DFT results

ordered CdSe₀.₅Te₀.₅ (space group P3m1), uniaxial strain ∥ [11̄00]: -1% by TPSS -> calculated band gap 0.4 eV
lead aluminum titanium oxide (PbAl₂TiO₆) (space group P4/mmm) by HSE -> calculated band gap 1.2 eV